Simulation summary

Q: What does GGA-PBE give for Hf3NbO8 (P-4m2) (remark: doubtful)?
A: The near-Fermi-level density of states (DOS, window half-width ≈ 0.4 eV) is 0.261 states/eV per atom.

Q: What does GGA-PBE give for hexagonal tantalum diboride ((0001) plane strained biaxially by +0.75%)?
A: The perpendicular strain ε⊥ along the (0001) normal is -0.692 %.